| compound | symmetry | case | functional | remark | result |
|---|---|---|---|---|---|
| monoclinic In2NP | #8 | neutral vacant In site (VIn) (site 5 of 6), 36-atom simulation cell | r2SCAN meta-GGA | - | mean outward displacement of first-shell atoms from the defect site 0.449 angstrom; greatest distance moved by any host atom 0.557 angstrom |
| tetragonal InGa3P2Sb2 | #115 | neutral P antisite on the In site (PIn), 32-atom simulation cell | r2SCAN meta-GGA | - | mean outward displacement of first-shell atoms from the defect site -0.129 angstrom; greatest distance moved by any host atom 0.134 angstrom |
| orthorhombic intermetallic Sr4Cu3Ga | #25 | neutral vacant Sr site (VSr) (next to 7 Cu and 6 Sr), 32-atom simulation cell | r2SCAN meta-GGA | - | mean outward displacement of first-shell atoms from the defect site -0.050 angstrom; greatest distance moved by any host atom 0.281 angstrom |
| monoclinic PtNi5GeSi5 | #6 | neutral vacant Ni site (VNi) (site 3 of 5), 24-atom simulation cell | r2SCAN meta-GGA | - | mean outward displacement of first-shell atoms from the defect site -0.043 angstrom; greatest distance moved by any host atom 0.152 angstrom |
| monoclinic titanium gallium germanide Ti4GaGe7 | #5 | neutral Ga antisite on the Ge site (GaGe) (site 5 of 5), 48-atom simulation cell | r2SCAN meta-GGA | - | mean outward displacement of first-shell atoms from the defect site -0.004 angstrom; greatest distance moved by any host atom 0.079 angstrom |
| ZrNb2MoS8 | P3m1 | neutral Mo-on-Nb antisite (site 2 of 2), 36-atom cell | r²SCAN+rVV10 | - | mean outward displacement of first-shell atoms from the defect site -0.051 angstrom; greatest distance moved by any host atom 0.051 angstrom |
| hexagonal intermetallic Mg4IrRhSn2 | #187 | neutral vacant Sn site (VSn) (next to 3 Rh), 32-atom simulation cell | r2SCAN meta-GGA | - | mean outward displacement of first-shell atoms from the defect site 0.070 angstrom; greatest distance moved by any host atom 0.221 angstrom |
| V4W3Mn | P4/mmm | neutral W vacancy (8-fold site), 32-atom cell | r2SCAN meta-GGA | - | mean outward displacement of first-shell atoms from the defect site -0.030 angstrom; greatest distance moved by any host atom 0.031 angstrom |
| trigonal calcium tin oxide Ca9Sn3O2 | #164 | neutral vacant O site (VO), 28-atom simulation cell | r2SCAN meta-GGA | - | mean outward displacement of first-shell atoms from the defect site 0.071 angstrom; greatest distance moved by any host atom 0.079 angstrom |
| Ba2Pd3AgSb4 | P-4m2 | neutral Pd vacancy (4-fold site), 30-atom cell | r2SCAN meta-GGA | - | mean outward displacement of first-shell atoms from the defect site 0.171 angstrom; greatest distance moved by any host atom 0.195 angstrom |
| cubic calcium zirconium selenide Ca6ZrSe8 | #225 | neutral vacant Se site (VSe) (5-fold site), 30-atom simulation cell | r2SCAN meta-GGA | - | mean outward displacement of first-shell atoms from the defect site 0.102 angstrom; greatest distance moved by any host atom 0.196 angstrom |
| ZrPd14Bi | P4/mmm | neutral Pd vacancy (site 3 of 5), 32-atom cell | r2SCAN meta-GGA | - | mean outward displacement of first-shell atoms from the defect site -0.025 angstrom; greatest distance moved by any host atom 0.037 angstrom |
| tetragonal K5CoSeO2 | #123 | neutral vacant O site (VO), 36-atom simulation cell | r2SCAN meta-GGA | - | mean outward displacement of first-shell atoms from the defect site 0.078 angstrom; greatest distance moved by any host atom 0.098 angstrom |
| rhombohedral Ga8P5As3 | #160 | neutral vacant P site (VP) (site 5 of 5), 48-atom simulation cell | r2SCAN meta-GGA | - | mean outward displacement of first-shell atoms from the defect site -0.148 angstrom; greatest distance moved by any host atom 0.464 angstrom |
| monoclinic iron cobalt antimonide FeCoSb4 | #10 | neutral Co antisite on the Fe site (CoFe), 24-atom simulation cell | DFT (PBEsol) | - | mean outward displacement of first-shell atoms from the defect site 0.011 angstrom; greatest distance moved by any host atom 0.019 angstrom |
| tetragonal intermetallic La3TiPd12 | #123 | neutral vacant Pd site (VPd) (site 5 of 5), 32-atom simulation cell | r2SCAN meta-GGA | - | mean outward displacement of first-shell atoms from the defect site -0.072 angstrom; greatest distance moved by any host atom 0.251 angstrom |
| rhombohedral lithium magnesium cobalt fluoride Li2MgCoF6 | #146 | neutral vacant Li site (VLi) (3-fold site), 40-atom simulation cell | r2SCAN meta-GGA | - | mean outward displacement of first-shell atoms from the defect site 0.167 angstrom; greatest distance moved by any host atom 0.168 angstrom |
| rhombohedral intermetallic Au3InSnBi | #146 | neutral vacant Sn site (VSn), 24-atom simulation cell | DFT (PBEsol) | - | mean outward displacement of first-shell atoms from the defect site -0.341 angstrom; greatest distance moved by any host atom 0.850 angstrom |
| orthorhombic intermetallic CrIr3 | #59 | neutral vacant Ir site (VIr) (site 1 of 2), 32-atom simulation cell | r2SCAN meta-GGA | - | mean outward displacement of first-shell atoms from the defect site -0.025 angstrom; greatest distance moved by any host atom 0.054 angstrom |
| triclinic indium aluminum arsenide In5AlAs6 | #2 | neutral vacant In site (VIn) (site 1 of 3), 36-atom simulation cell | r2SCAN meta-GGA | - | mean outward displacement of first-shell atoms from the defect site -0.401 angstrom; greatest distance moved by any host atom 1.949 angstrom |
| tetragonal Ti3VC2N2 | #123 | neutral vacant Ti site (Va_Ti) (next to 4 C and 2 N), 32-atom simulation cell | r2SCAN meta-GGA | - | mean outward displacement of first-shell atoms from the defect site 0.029 angstrom; greatest distance moved by any host atom 0.089 angstrom |
| Ag3TaSe2Te2 | Cmm2 | neutral Te vacancy, 32-atom cell | r2SCAN meta-GGA | - | mean outward displacement of first-shell atoms from the defect site -0.630 angstrom; greatest distance moved by any host atom 0.945 angstrom |
| In3PSb2 | P3m1 | neutral In-on-P antisite (site 1 of 2), 36-atom cell | r2SCAN meta-GGA | - | mean outward displacement of first-shell atoms from the defect site 0.151 angstrom; greatest distance moved by any host atom 0.253 angstrom |
| tetragonal intermetallic ScIrAu2 | #123 | neutral vacant Au site (VAu), 32-atom simulation cell | r2SCAN meta-GGA | - | mean outward displacement of first-shell atoms from the defect site -0.055 angstrom; greatest distance moved by any host atom 0.104 angstrom |
| triclinic magnesium titanium oxide MgTiO3 | #2 | neutral vacant O site (VO) (next to 2 Mg and 2 Ti), 30-atom simulation cell | DFT (PBEsol) | - | mean outward displacement of first-shell atoms from the defect site 0.044 angstrom; greatest distance moved by any host atom 0.164 angstrom |
| CaRhAsF | P4/nmm | neutral As vacancy, 32-atom cell | r2SCAN meta-GGA | - | mean outward displacement of first-shell atoms from the defect site 0.016 angstrom; greatest distance moved by any host atom 0.062 angstrom |
| monoclinic magnesium lutetium titanium oxide MgLu2TiO6 | #14 | neutral vacant Ti site (VTi), 40-atom simulation cell | r2SCAN meta-GGA | - | mean outward displacement of first-shell atoms from the defect site 0.096 angstrom; greatest distance moved by any host atom 0.245 angstrom |
| IrCuAl2 | Cmme | neutral Al-on-Ir antisite, 32-atom cell | r2SCAN meta-GGA | - | mean outward displacement of first-shell atoms from the defect site 0.019 angstrom; greatest distance moved by any host atom 0.141 angstrom |
| Fe11Ge5 | Pm-3m | neutral Fe vacancy (next to 8 Fe), 32-atom cell | r2SCAN meta-GGA | - | mean outward displacement of first-shell atoms from the defect site -0.248 angstrom; greatest distance moved by any host atom 0.253 angstrom |
| orthorhombic RbO4Br | #62 | neutral vacant Br site (VBr), 48-atom simulation cell | HSE06 hybrid DFT | doubtful: the result may have an error that comes from the set-up or the analysis | mean outward displacement of first-shell atoms from the defect site -0.522 angstrom |
| tetragonal titanium vanadium germanide TiVGe | #139 | neutral vacant Ge site (Va_Ge), 30-atom simulation cell | r2SCAN meta-GGA | - | mean outward displacement of first-shell atoms from the defect site 0.001 angstrom; greatest distance moved by any host atom 0.038 angstrom |
| Ca2CoCuN2 | Pmmm | neutral Cu-on-Ca antisite, 24-atom cell | r2SCAN meta-GGA | - | mean outward displacement of first-shell atoms from the defect site 0.032 angstrom; greatest distance moved by any host atom 0.095 angstrom |